Simulation summary

PBEsol, harmonic gives cubic CdSc3O (Pm-3m) (element: Cd) a root-mean-square displacement of Cd along one axis at 298 K by PBEsol of 0.078 Å.